Relaxed structures from a DFT study of interstitial C at the threading screw (c-type) dislocation in AlN (P63mc)

They can include metastable forms and reference structures, such as a clean host or a free molecule. Learned potentials proposed many of the starting structures, and made any amorphous part.

The defect in the dipole's cell (Al336CN336, charge +1, net moment 1 μB), relaxed in r2SCAN:
673
Lattice="17.0646 -18.8737 2.4891 20.2065 18.8737 -2.4891 0 0 9.9566" pbc="T T T"
N 26.647 11.679 -1.426
N 17.373 11.693 -1.333
N 15.826 14.389 -1.34
N 20.458 11.701 -1.211
N 23.554 11.699 -1.243
N 18.909 14.414 -1.113
N 22.013 14.407 -1.066
Al 14.228 9.896 -1.009
Al 26.67 9.88 -0.88
Al 15.791 7.228 -0.813
Al 17.345 9.895 -0.763
Al 15.795 12.566 -0.834
N 20.46 17.112 -0.832
Al 25.094 7.21 -0.739
Al 20.446 9.897 -0.653
Al 23.555 9.898 -0.692
Al 25.124 12.58 -0.685
Al 18.884 7.201 -0.636
Al 21.987 7.207 -0.609
Al 18.901 12.591 -0.63
Al 22.011 12.589 -0.584
Al 17.327 4.51 -0.54
Al 23.521 4.526 -0.488
Al 17.345 15.283 -0.532
Al 20.421 4.512 -0.443
Al 20.463 15.28 -0.413
Al 18.87 1.816 -0.206
Al 21.949 1.824 -0.181
N 4.921 4.517 -0.122
Al 20.411 -0.877 0.116
Al 1.818 0.886 0.058
Al 4.909 0.886 0.071
Al 32.824 0.855 0.103
Al 35.983 0.873 0.085
N 32.807 4.46 0.139
N 7.983 4.626 0.092
Al 14.112 -0.924 0.206
Al 23.496 -0.862 0.183
Al 7.945 0.931 0.24
N 9.334 2.086 0.17
Al 26.568 -0.905 0.378
N 9.598 7.219 0.41
Al 15.767 -3.582 0.5
Al 6.46 3.602 0.469
Al 25.098 -3.569 0.585
N 29.689 4.434 0.642
N 11.156 4.515 0.592
N 11.155 9.901 0.564
N 29.786 -4.485 0.729
Al 11.058 1.501 0.674
Al 12.667 -3.536 0.822
Al 31.302 3.472 0.805
Al 7.98 6.358 0.809
N 12.706 7.212 0.771
Al 26.618 -6.311 0.932
Al 9.448 3.78 0.88
N 28.186 7.17 0.871
N 14.258 9.899 0.891
N 7.983 -4.491 1.044
Al 28.127 -3.614 1.008
N 12.865 1.966 1.042
N 26.636 9.869 1.02
N 14.272 4.558 1.108
N 15.809 7.214 1.087
N 17.362 9.897 1.136
N 15.827 12.581 1.062
Al 11.134 -6.293 1.169
N 31.359 -1.801 1.214
N 9.568 -1.74 1.21
N 26.601 4.488 1.156
Al 29.779 6.249 1.244
Al 11.114 6.311 1.175
N 25.071 7.191 1.158
N 20.446 9.9 1.248
N 23.539 9.899 1.208
N 25.097 12.594 1.217
Al 9.573 -8.998 1.305
Al 29.733 -6.291 1.299
N 4.908 -4.476 1.333
N 18.89 7.187 1.263
N 21.979 7.194 1.292
Al 12.67 9.001 1.332
N 18.911 12.609 1.269
N 22.003 12.605 1.316
N 17.33 4.478 1.359
N 23.511 4.492 1.412
N 17.37 15.316 1.363
Al 8.021 -6.303 1.541
Al 9.57 -3.62 1.499
N 6.438 -1.775 1.513
N 28.041 1.76 1.453
N 20.419 4.482 1.458
Al 28.224 8.97 1.455
Al 14.233 11.681 1.484
N 20.465 15.308 1.485
Al 31.295 -3.685 1.645
N 3.359 -1.768 1.646
N 34.41 -1.735 1.569
N 15.753 1.749 1.595
N 24.994 1.793 1.644
Al 12.695 3.684 1.565
Al 14.228 6.347 1.586
Al 15.786 9.006 1.63
C 30.305 -1.087 1.694
N 18.857 1.773 1.695
N 21.947 1.782 1.722
Al 28.178 3.645 1.667
Al 26.646 6.31 1.65
Al 25.101 8.99 1.719
Al 26.658 11.648 1.656
Al 17.354 11.676 1.748
Al 15.819 14.335 1.748
Al 17.323 6.299 1.826
Al 18.891 8.99 1.805
Al 21.995 8.998 1.839
Al 23.559 11.687 1.836
Al 6.477 -3.609 1.902
Al 15.757 3.608 1.928
Al 20.429 6.301 1.929
Al 23.534 6.31 1.88
Al 20.453 11.689 1.866
N 17.299 -0.93 2.008
N 20.428 -0.917 2.018
N 1.808 0.928 1.958
N 4.909 0.933 1.975
N 35.956 0.935 1.98
Al 25.065 3.633 2.009
Al 18.909 14.381 1.961
Al 22.016 14.38 2.012
Al 3.368 -3.598 2.058
N 14.089 -0.979 2.126
N 23.559 -0.907 2.094
Al 29.188 0.479 2.129
N 7.948 0.941 2.103
N 32.743 1.027 2.051
Al 18.862 3.606 2.097
Al 21.964 3.614 2.123
Al 7.894 -0.886 2.209
Al 10.683 -0.726 2.192
Al 14.12 0.946 2.199
N 18.876 -14.37 2.303
N 18.876 -3.607 2.279
N 21.998 -3.597 2.316
Al 1.815 -0.905 2.347
Al 4.905 -0.908 2.317
N 26.721 -0.891 2.303
Al 35.987 -0.903 2.336
Al 32.943 -0.824 2.26
Al 20.472 17.068 2.251
N 15.747 -14.378 2.373
N 15.753 -3.621 2.396
Al 17.297 0.91 2.355
Al 20.4 0.916 2.405
Al 23.476 0.931 2.43
Al 26.45 0.936 2.374
N 10.97 0.992 2.43
N 6.477 3.627 2.375
N 17.317 -11.687 2.49
N 20.432 -11.669 2.474
N 18.878 -8.983 2.516
N 17.32 -6.299 2.495
N 20.436 -6.284 2.456
N 25.126 -3.584 2.493
N 23.527 -11.631 2.606
N 15.765 -9.008 2.619
N 21.987 -8.961 2.562
N 23.557 -6.277 2.57
Al 3.367 1.788 2.65
N 14.193 -11.695 2.659
N 14.208 -6.347 2.685
N 12.639 -3.689 2.728
Al 15.738 -1.77 2.737
Al 18.867 -1.779 2.688
Al 21.986 -1.772 2.729
Al 34.418 1.808 2.709
N 9.553 3.701 2.739
N 31.271 3.653 2.715
N 8.026 6.335 2.709
Al 17.328 -15.29 2.834
Al 20.431 -15.289 2.832
N 25.105 -8.974 2.754
N 26.663 -6.298 2.834
Al 6.443 1.791 2.76
N 12.639 -9.007 2.867
Al 20.435 -4.468 2.937
N 28.221 -3.639 2.925
Al 25.117 -1.757 2.882
Al 14.22 -15.304 2.969
Al 18.883 -12.59 3.012
N 11.068 -11.705 2.963
Al 17.329 -4.478 2.976
Al 23.545 -4.459 3.043
N 29.931 -1.24 2.965
Al 9.494 1.854 3.036
Al 4.915 4.494 2.953
Al 15.779 -12.597 3.1
Al 21.976 -12.577 3.072
Al 17.338 -9.896 3.131
Al 20.433 -9.877 3.106
Al 18.886 -7.178 3.076
Al 21.984 -7.161 3.117
N 11.086 -6.313 3.07
N 11.155 6.286 3.075
N 29.733 6.289 3.147
Al 23.519 -9.856 3.233
N 9.534 -9.004 3.203
Al 15.792 -7.209 3.188
N 29.782 -6.287 3.2
Al 14.244 -4.545 3.175
Al 7.979 4.53 3.223
Al 32.886 4.52 3.18
N 12.706 8.981 3.233
Al 12.665 -12.608 3.333
Al 14.23 -9.901 3.303
Al 25.078 -7.179 3.308
Al 26.62 -4.499 3.336
Al 12.729 -1.966 3.318
Al 28.211 -1.862 3.347
Al 31.33 1.922 3.269
N 7.961 -6.337 3.441
N 9.43 -3.73 3.369
N 28.192 8.98 3.356
N 14.269 11.676 3.384
Al 26.632 -9.868 3.491
Al 12.68 -7.212 3.465
N 31.375 -3.628 3.518
N 12.663 3.524 3.463
N 28.07 3.733 3.513
N 14.243 6.277 3.481
N 26.6 6.332 3.548
Al 9.564 7.202 3.481
N 15.807 8.98 3.529
Al 11.122 -9.912 3.601
Al 28.186 -7.185 3.618
N 25.078 8.998 3.618
Al 11.12 9.894 3.645
N 17.377 11.673 3.645
N 26.639 11.666 3.557
N 15.857 14.348 3.637
Al 11.104 -4.521 3.657
N 29.591 1.259 3.725
Al 11.071 4.503 3.69
Al 29.745 4.523 3.734
N 17.341 6.273 3.725
N 18.905 8.978 3.705
N 21.994 8.991 3.739
N 23.553 11.702 3.736
Al 9.57 -7.218 3.824
Al 29.742 -4.523 3.811
N 6.437 -3.578 3.812
N 10.97 -1.378 3.793
N 15.776 3.564 3.819
N 20.435 6.28 3.827
N 23.522 6.291 3.78
N 20.462 11.694 3.767
N 25.051 3.601 3.91
Al 12.658 7.196 3.861
Al 28.213 7.2 3.943
N 18.926 14.395 3.861
N 22.019 14.406 3.913
N 3.35 -3.571 3.958
N 18.872 3.577 3.995
N 21.965 3.584 4.021
Al 14.225 9.882 3.971
N 7.915 -0.868 4.057
N 32.885 -0.826 4.114
N 14.112 0.864 4.113
Al 26.663 9.876 4.102
Al 15.802 12.546 4.148
Al 7.974 -4.599 4.16
Al 9.294 -2.059 4.193
N 1.812 -0.875 4.246
N 4.894 -0.874 4.216
N 35.985 -0.872 4.231
N 17.296 0.877 4.247
N 26.508 0.909 4.223
Al 14.187 4.49 4.161
Al 15.768 7.193 4.165
Al 25.081 7.226 4.242
Al 17.34 9.877 4.216
N 20.479 17.103 4.15
Al 31.34 -1.904 4.272
N 20.409 0.887 4.302
N 23.496 0.897 4.325
Al 12.442 1.765 4.271
Al 27.948 2.029 4.266
Al 26.592 4.601 4.269
Al 18.875 7.192 4.341
Al 20.444 9.892 4.326
Al 23.55 9.902 4.288
Al 18.905 12.578 4.348
Al 25.123 12.583 4.294
Al 4.911 -4.503 4.411
Al 17.299 4.497 4.436
Al 21.98 7.205 4.37
Al 22.012 12.589 4.396
Al 17.364 15.252 4.446
N 3.401 1.817 4.549
Al 20.413 4.507 4.535
Al 23.514 4.522 4.49
Al 6.444 -1.808 4.649
N 15.805 -1.826 4.633
N 18.896 -1.806 4.587
N 22.017 -1.797 4.628
Al 15.693 1.804 4.613
N 34.502 1.848 4.591
Al 20.47 15.274 4.567
N 17.319 -15.253 4.733
N 20.433 -15.256 4.733
Al 3.363 -1.806 4.732
Al 34.424 -1.81 4.659
N 6.533 1.815 4.662
N 20.453 -4.486 4.839
N 25.178 -1.786 4.779
Al 18.842 1.812 4.765
Al 21.947 1.823 4.806
Al 25.029 1.85 4.769
N 14.201 -15.234 4.862
N 18.884 -12.57 4.912
N 17.337 -4.505 4.876
N 23.583 -4.476 4.949
N 9.716 1.861 4.894
N 4.95 4.508 4.856
N 15.767 -12.568 4.999
N 21.992 -12.561 4.973
N 17.336 -9.891 5.03
N 20.444 -9.872 5.007
N 18.893 -7.187 4.976
N 22.006 -7.17 5.018
Al 1.848 0.89 5.035
Al 36.04 0.895 5.046
Al 17.331 -17.081 5.136
N 23.549 -9.861 5.132
N 15.793 -7.229 5.086
N 14.27 -4.62 5.071
Al 17.343 -0.882 5.08
Al 20.441 -0.878 5.092
Al 4.953 0.884 5.06
N 31.61 2.099 5.094
N 8.065 4.523 5.114
N 32.925 4.629 5.077
N 12.648 -12.55 5.221
N 14.212 -9.884 5.201
N 25.118 -7.181 5.206
N 26.698 -4.486 5.232
N 12.913 -2.08 5.153
Al 14.303 -0.928 5.231
Al 23.559 -0.867 5.155
Al 8.143 0.925 5.168
Al 33.024 0.929 5.179
N 28.419 -1.742 5.261
Al 18.885 -14.387 5.381
N 26.667 -9.877 5.389
N 12.652 -7.214 5.367
Al 18.892 -3.574 5.358
Al 21.999 -3.567 5.395
Al 26.711 -0.855 5.36
N 9.612 7.206 5.378
Al 15.784 -14.384 5.456
N 11.092 -9.899 5.501
N 28.232 -7.191 5.516
Al 20.44 -6.267 5.534
Al 15.793 -3.597 5.461
Al 6.487 3.586 5.465
N 11.156 9.893 5.543
Al 17.34 -11.691 5.569
Al 20.434 -11.678 5.552
Al 18.889 -8.979 5.593
Al 21.983 -8.963 5.642
Al 17.344 -6.285 5.568
Al 23.544 -6.262 5.649
N 11.091 -4.511 5.558
Al 25.109 -3.56 5.59
Al 11.185 -1.503 5.648
Al 29.913 1.468 5.561
N 11.179 4.509 5.583
N 29.731 4.512 5.622
Al 14.235 -11.681 5.728
Al 23.518 -11.659 5.693
Al 15.799 -9.005 5.697
N 9.54 -7.21 5.725
N 29.815 -4.513 5.695
Al 25.084 -8.972 5.832
Al 14.27 -6.354 5.777
Al 9.584 3.532 5.803
Al 31.45 3.808 5.829
Al 8.021 6.301 5.78
N 12.703 7.199 5.757
N 28.183 7.201 5.845
Al 12.68 -9.002 5.944
Al 26.641 -6.278 5.907
Al 12.8 -3.778 5.857
N 14.258 9.89 5.87
Al 11.124 -11.688 6.047
Al 28.211 -3.577 5.969
N 9.377 -1.966 6.006
N 14.26 4.49 6.043
N 26.643 9.897 6.002
N 15.834 12.56 6.045
Al 11.132 -6.309 6.134
N 7.971 -4.556 6.064
N 31.414 -1.872 6.137
N 28.135 1.906 6.104
N 15.803 7.194 6.061
N 25.072 7.21 6.142
N 17.362 9.885 6.114
N 12.676 1.736 6.211
N 26.602 4.54 6.165
Al 11.112 6.29 6.165
Al 29.774 6.3 6.233
N 18.891 7.185 6.241
N 20.449 9.899 6.226
N 23.541 9.908 6.187
N 18.916 12.6 6.248
N 25.107 12.608 6.193
Al 9.575 -8.999 6.28
Al 29.74 -6.3 6.29
N 4.909 -4.471 6.311
N 17.331 4.482 6.338
N 21.982 7.194 6.27
Al 12.671 8.992 6.311
N 22.008 12.608 6.295
N 17.379 15.291 6.347
N 20.427 4.482 6.435
N 23.522 4.488 6.389
Al 28.227 8.994 6.436
Al 8.015 -6.344 6.543
Al 9.549 -3.685 6.528
N 34.448 -1.786 6.549
N 6.487 -1.746 6.546
N 15.805 1.778 6.517
Al 12.674 3.619 6.497
Al 14.223 6.303 6.54
Al 14.233 11.674 6.461
N 20.47 15.304 6.466
Al 31.333 -3.679 6.585
N 3.378 -1.766 6.633
Al 29.874 -1.038 6.623
Al 28.176 3.646 6.596
Al 26.65 6.341 6.643
Al 15.783 8.992 6.604
Al 26.679 11.686 6.635
N 18.879 1.777 6.665
N 21.978 1.783 6.703
N 25.097 1.782 6.659
Al 25.106 9.008 6.699
Al 17.358 11.666 6.725
Al 15.824 14.317 6.717
Al 17.325 6.3 6.804
Al 18.894 8.987 6.784
Al 21.999 9 6.817
Al 20.459 11.688 6.845
Al 23.568 11.696 6.813
Al 6.483 -3.604 6.882
N 1.854 0.927 6.935
N 36.06 0.927 6.945
Al 15.765 3.612 6.906
Al 20.433 6.301 6.906
Al 23.54 6.311 6.855
Al 18.914 14.374 6.941
N 17.365 -17.05 7.03
Al 3.374 -3.596 7.041
N 17.341 -0.928 6.986
N 20.446 -0.916 6.993
N 4.961 0.934 6.954
N 33.115 0.888 7.025
Al 25.084 3.632 6.99
Al 22.024 14.383 6.99
N 14.296 -0.943 7.097
N 23.565 -0.915 7.05
N 30.309 0.716 7.113
N 8.164 0.98 7.088
Al 18.87 3.608 7.071
Al 21.975 3.614 7.103
Al 8.12 -0.944 7.156
N 26.727 -0.923 7.246
Al 32.896 -0.944 7.183
Al 11.573 0.707 7.188
Al 14.354 0.885 7.209
Al 20.469 17.07 7.221
N 18.897 -14.366 7.282
N 18.889 -3.607 7.259
N 22.005 -3.599 7.295
Al 1.831 -0.906 7.327
Al 4.943 -0.906 7.301
Al 35.995 -0.91 7.302
Al 17.337 0.913 7.328
Al 26.697 0.973 7.31
N 15.786 -14.356 7.356
N 20.443 -6.287 7.434
N 15.775 -3.622 7.368
N 11.266 -1.01 7.418
Al 20.424 0.917 7.379
Al 23.53 0.925 7.39
N 6.501 3.624 7.36
N 17.334 -11.677 7.469
N 20.446 -11.673 7.453
N 18.886 -8.983 7.494
N 21.997 -8.972 7.542
N 17.331 -6.299 7.47
N 23.558 -6.281 7.549
N 25.126 -3.589 7.485
N 23.553 -11.664 7.589
N 14.228 -11.642 7.63
N 15.779 -8.991 7.597
Al 3.402 1.788 7.625
N 25.108 -8.986 7.729
N 14.225 -6.331 7.678
N 12.696 -3.704 7.716
Al 18.889 -1.778 7.67
Al 21.994 -1.77 7.704
Al 6.519 1.773 7.695
Al 31.637 1.844 7.705
Al 34.562 1.779 7.718
N 9.612 3.687 7.707
N 31.351 3.675 7.687
N 8.04 6.346 7.671
Al 17.352 -15.285 7.814
Al 20.451 -15.289 7.81
N 12.646 -8.989 7.846
N 26.659 -6.319 7.798
N 28.222 -3.693 7.837
Al 15.808 -1.786 7.759
Al 25.108 -1.74 7.845
Al 14.254 -15.264 7.936
Al 20.442 -4.471 7.917
Al 4.929 4.487 7.935
Al 18.894 -12.588 7.991
N 11.084 -11.672 7.954
N 11.09 -6.285 8.035
Al 17.342 -4.483 7.951
Al 23.545 -4.464 8.03
Al 12.755 -1.858 8.024
Al 15.795 -12.577 8.074
Al 21.989 -12.587 8.053
Al 17.346 -9.889 8.11
Al 20.439 -9.88 8.085
Al 18.892 -7.179 8.054
Al 21.988 -7.169 8.096
N 29.728 6.244 8.134
N 11.16 6.31 8.066
Al 23.53 -9.877 8.209
N 9.537 -8.978 8.182
Al 15.805 -7.199 8.175
N 29.78 -6.298 8.19
Al 14.273 -4.527 8.203
Al 8.009 4.545 8.152
Al 32.922 4.511 8.203
N 12.711 8.996 8.211
Al 12.717 -12.52 8.323
Al 14.245 -9.87 8.284
Al 25.078 -7.191 8.283
Al 26.624 -4.526 8.307
Al 9.525 1.965 8.294
N 28.195 8.969 8.336
Al 12.684 -7.196 8.439
N 8 -6.276 8.438
N 9.581 -3.528 8.426
Al 28.098 -1.958 8.436
N 12.816 3.726 8.366
N 14.284 6.334 8.441
N 14.266 11.691 8.36
Al 26.633 -9.882 8.467
N 31.393 -3.684 8.481
N 29.805 -1.317 8.464
N 28.118 3.533 8.512
N 26.623 6.294 8.538
Al 9.566 7.207 8.464
N 15.816 9.004 8.504
Al 11.125 -9.885 8.583
Al 28.181 -7.193 8.598
N 25.088 8.991 8.597
Al 11.121 9.893 8.622
Al 11.175 -4.503 8.656
Al 29.776 4.45 8.702
Al 11.143 4.521 8.65
N 17.352 6.285 8.706
N 18.907 8.988 8.684
N 21.996 8.994 8.717
Al 9.586 -7.193 8.816
Al 29.734 -4.517 8.778
N 6.465 -3.561 8.773
N 11.28 1.366 8.782
N 15.806 3.579 8.815
N 20.44 6.285 8.805
N 23.528 6.291 8.754
Al 12.676 7.214 8.827
N 3.365 -3.569 8.939
Al 29.958 0.456 8.909
N 25.048 3.596 8.884
Al 28.224 7.183 8.93
N 18.888 3.58 8.97
N 21.971 3.588 9.001
Al 8.054 -4.487 9.119
N 8.128 -0.864 9.07
N 32.841 -0.934 9.075
N 14.333 0.864 9.056
Al 9.8 -1.763 9.223
N 1.819 -0.877 9.226
N 4.943 -0.873 9.194
N 35.971 -0.879 9.203
N 17.348 0.878 9.227
N 26.525 0.891 9.22
Al 12.953 2.057 9.187
Al 26.627 4.536 9.223
Al 14.269 4.598 9.161
Al 31.31 -1.985 9.25
N 20.417 0.885 9.276
N 23.482 0.887 9.282
Al 4.938 -4.489 9.387
N 3.364 1.816 9.524
Al 6.547 -1.8 9.566
N 18.861 -1.806 9.571
N 21.972 -1.8 9.606
Al 34.407 -1.819 9.611
N 31.237 1.691 9.619
N 6.448 1.831 9.59
N 34.399 1.792 9.619
Al 27.966 1.922 9.553
N 17.341 -15.255 9.716
N 20.451 -15.255 9.71
Al 3.389 -1.803 9.701
N 15.724 -1.811 9.661
N 25.045 -1.791 9.744
Al 15.798 1.81 9.655
Al 25.009 1.842 9.699
N 14.229 -15.258 9.844
N 20.437 -4.488 9.818
N 18.887 -12.568 9.891
N 17.311 -4.498 9.855
N 23.56 -4.488 9.93
N 12.545 -1.863 9.882
N 15.771 -12.566 9.975
N 21.997 -12.566 9.953
N 17.328 -9.882 10.011
N 20.44 -9.873 9.986
N 18.881 -7.183 9.956
N 21.996 -7.174 9.996
Al 17.382 -17.086 10.119
N 23.544 -9.867 10.107
N 15.768 -7.2 10.072
N 14.191 -4.522 10.094
Al 17.302 -0.879 10.07
N 12.666 -12.558 10.225
N 14.209 -9.879 10.184
N 25.1 -7.205 10.183
N 26.649 -4.573 10.203
N 27.939 -1.999 10.205
N 12.637 -7.207 10.338
Al 18.875 -3.575 10.336
Al 15.798 -14.382 10.428
Al 18.898 -14.385 10.36
N 26.666 -9.877 10.368
Al 21.984 -3.57 10.372
Al 17.34 -11.686 10.547
Al 20.436 -11.679 10.53
N 11.087 -9.906 10.482
N 28.225 -7.197 10.499
Al 20.433 -6.268 10.512
N 11.07 -4.511 10.55
Al 18.885 -8.977 10.572
Al 21.98 -8.965 10.618
Al 17.332 -6.277 10.552
Al 23.536 -6.268 10.624
Al 14.244 -11.677 10.719
Al 23.523 -11.662 10.663
Al 15.789 -8.988 10.678
N 9.543 -7.204 10.713
Al 25.076 -8.983 10.809
Al 14.228 -6.301 10.75
Al 12.675 -8.996 10.923
Al 11.12 -11.702 11.024
N 17.318 -17.063 12.02
